Zn4SeS3 (P-43m), B on Zn's site, an ordered alloy / hybrid DFT (HSE06) (remark: a charge may not be stable; the host's gap may be too narrow; this method missed its lab check) / acceptor ionization energy (0/1-) 3.03 eV / trap depth Ec − Et (0/1-) 0.00 eV
ordered Hf0.5Zr0.5O2 (#2), In_Zr, atomically ordered alloy / DD-RSH-CAM (remark: this method missed its lab check) / trap level Et − Ev (1+/1-) 1.63 eV
beta-trisilicon tetranitride, C_N-V_N complex, on N bonded to 3 Si at 1.74 Å on average and N bonded to 3 Si at 1.74 Å on average, magnetization 1 μB per cell at charge -1 and 0 μB per cell at charge -2, not the lowest-energy form at charge -1 / DFT (r2SCAN) (remark: the pair isn't bound at some charges; this method missed its lab check) / trap level Et − Ev (1-/2-) 2.99 eV / trap depth Ec − Et (1-/2-) 2.00 eV
Ge interstitial in a-SiBCN with 8% H, average of the lowest-energy sites of the cells / DFT (r2SCAN) (remark: not checked against measurements; the glass is a bond-switching model; the guest binds to a flaw of the glass in some cells; charge or spin leaves the guest in some cells; a charge between them is left out, as it didn't stay on the guest; inside a band) / trap level Et − Ev (4+/2+) -0.83 eV
3R-MoS2 (R3m), Bi on S's site, on the 3a site with 3 Mo neighbours at a mean 2.40 Å / DD-RSH-CAM + a hydrogenic model with r2SCAN's band mass (remark: not converged with the cell's size; spin-orbit coupling matters here, and is left out; this method missed its lab check) / acceptor ionization energy (0/1-) 0.08 eV / trap depth Ec − Et (0/1-) 1.24 eV
monoclinic ZrO2 (P21/c), Ta on Zr's site next to interstitial H, in its lowest form at each charge / DD-r2SCAN (remark: not checked against measurements) / acceptor ionization energy (0/1-) 5.33 eV / pressure coefficient of ε(0/-1) − EV 26 meV/GPa / pressure derivative of the (0/-1) level depth below the conduction-band minimum -24 meV/GPa
zinc-blende aluminium antimonide, Re_Al / DD-RSH-CAM (remark: spin-orbit coupling matters here, and is left out; less sure for a partly filled d or f shell) / trap level Et − Ev (1+/0) 0.36 eV / donor ionization energy (1+/0) 1.43 eV / acceptor ionization energy (0/1-) 1.40 eV / trap depth Ec − Et (0/1-) 0.40 eV
Se-for-S substitution in suspended single-layer GeS with puckered (phosphorene-like) structure / hybrid DFT (HSE06) (remark: the defect holds the carrier little better than the perfect sheet does; an unsure charge correction; such values missed their lab check) / trap level Et − Ev (0/2-) 2.75 eV / trap depth Ec − Et (0/2-) -0.29 eV / charge-state transition energy E(0/-2) on the absolute vacuum scale -2.85 eV
disilicon dinitride oxide (#36), Cu_Si, total magnetic moment 3 μB for q = 0 and 2 μB for q = -1 / HISS (remark: this method missed its lab check) / acceptor ionization energy (0/1-) 1.70 eV / trap depth Ec − Et (0/1-) 5.73 eV
wurtzite AlN (P63mc), Ca on Al's site next to Mg on Al's site, in its lowest form at each charge / hybrid DFT (HSE06) (remark: the spin is unsure; its two charges lie on unlike sites or axes; not checked against measurements) / acceptor ionization energy (0/1-) 0.92 eV / pressure coefficient of ε(0/-1) − EV 0 meV/GPa / pressure derivative of the (0/-1) level depth below the conduction-band minimum 44 meV/GPa
bixbyite diindium trioxide, Mg_In-V_In complex, charge-state-specific ground-state geometry / DFT (r2SCAN) (remark: not checked against measurements) / acceptor ionization energy (0/1-) 0.85 eV / pressure coefficient of ε(0/-1) − EV -11 meV/GPa / pressure derivative of the (0/-1) level depth below the conduction-band minimum 45 meV/GPa
Ga3AlP4 (P-43m), Li on Al's site, an ordered alloy / r2SCAN with HSE06 band edges + a polaron self-interaction correction (remark: not converged with the cell's size; may be too deep) / trap level Et − Ev (1-/2-) 0.73 eV / trap depth Ec − Et (1-/2-) 1.56 eV
cubic indium monophosphide (#216), Mg_In-P_In complex, charge-state-specific ground-state geometry / DD-r2SCAN / acceptor ionization energy (0/1-) 1.31 eV / pressure coefficient of ε(0/-1) − EV -5 meV/GPa / pressure derivative of the (0/-1) level depth below the conduction-band minimum 93 meV/GPa
zinc-blende boron monoarsenide, Bi_B, charge-state-specific ground-state geometry / DD-r2SCAN (remark: not checked against measurements) / trap level Et − Ev (1+/0) 1.06 eV / pressure coefficient of ε(+1/0) − EV -4 meV/GPa / pressure derivative of the (+1/0) level depth below the conduction-band minimum -3 meV/GPa
monoclinic HfO2 (P21/c), C on O's site next to a vacancy of O, on the O site with 4 Hf neighbours at a mean 2.20 Å and the O site with 3 Hf neighbours at a mean 2.08 Å, net spin 0 μB at charge +2 and 1 μB at charge +1, in a metastable form at charge +1 / HISS (remark: it has rearranged away from the named sites; one charge is never the lowest (negative U); this method missed its lab check) / trap level Et − Ev (2+/1+) 5.13 eV / trap depth Ec − Et (2+/1+) 1.44 eV
bromellite (beryllium monoxide), Fe_i / r2SCAN with HSE06 band edges (remark: a lower state may be missing; not converged with the cell's size; less sure for a partly filled d or f shell; a charge may not be stable; an unsure finite-size correction; the host's gap may be too narrow) / trap level Et − Ev (2-/4-) 9.39 eV / trap depth Ec − Et (2-/4-) 0.17 eV
rhombohedral lithium metaniobate (#161), Au_i / G0W0@r2SCAN + r2SCAN relaxation energies (remark: a lower state may be missing; spin-orbit coupling matters here, and is left out; less sure for a partly filled d or f shell; the host's gap is unsure; the guest may have taken a host atom's site; not converged with the cell's size; not checked against measurements) / trap level Et − Ev (3+/1+) 2.33 eV
cubic yttrium sesquioxide, vanadium substitutional on yttrium, Y sublattice position coordinated by 6 O atoms, mean separation 2.28 Å, total spin magnetization 1 μB (charge state +3), 0 μB (charge state +2) / hybrid DFT (HSE06) (remark: the host itself traps this carrier about as well) / trap level Et − Ev (3+/2+) 0.29 eV / trap depth Ec − Et (3+/2+) 5.37 eV
zinc-blende ZnS (F-43m), interstitial Fe / r2SCAN with HSE06 band edges (remark: a lower state may be missing; less sure for a partly filled d or f shell; a charge may not be stable; an unsure finite-size correction; the host's gap may be too narrow) / trap level Et − Ev (3+/2+) 0.17 eV / trap depth Ec − Et (3+/2+) 3.21 eV
interstitial Sn atom in organosilicate glass (SiCOH) with one methyl per three Si atoms, average of the lowest-energy sites of the cells / r2SCAN+rVV10 on r2SCAN geometries (remark: not checked against measurements; the glass is a bond-switching model) / trap level Et − Ev (2+/1+) 2.10 eV / trap level Et − Ev (1+/0) 2.94 eV
ordered Sc0.125Al0.875N (#8), Ca_Sc, atomically ordered alloy / hybrid DFT (HSE06) (remark: a lower state may be missing; the host's gap may be too narrow; not checked against measurements) / acceptor ionization energy (0/1-) 1.33 eV / trap depth Ec − Et (0/1-) 4.02 eV
beta-gallium sesquioxide (#12), Be_Ga-Zr_Ga complex, charge-state-specific ground-state geometry / DD-r2SCAN (remark: its two charges lie on unlike sites or axes; not checked against measurements) / trap level Et − Ev (1+/0) 1.46 eV / pressure coefficient of ε(+1/0) − EV -17 meV/GPa / pressure derivative of the (+1/0) level depth below the conduction-band minimum 62 meV/GPa
Aurivillius-phase strontium bismuth tantalum oxide (#36), Cr_Ta / r2SCAN with HSE06 band edges (remark: less sure for a partly filled d or f shell; a charge may not be stable; the host's gap is unsure; this method missed its lab check) / acceptor ionization energy (0/1-) 1.79 eV / trap depth Ec − Et (0/1-) 1.98 eV / trap level Et − Ev (1-/2-) 1.99 eV / trap depth Ec − Et (1-/2-) 1.78 eV
hafnium(IV) silicate (#141), Pb_Hf / hybrid DFT (HSE06) (remark: spin-orbit coupling matters here, and is left out; a charge may not be stable; the host's gap may be too narrow) / acceptor ionization energy (0/1-) 3.65 eV / trap depth Ec − Et (0/1-) 3.60 eV / trap level Et − Ev (1-/2-) 3.73 eV / trap depth Ec − Et (1-/2-) 3.52 eV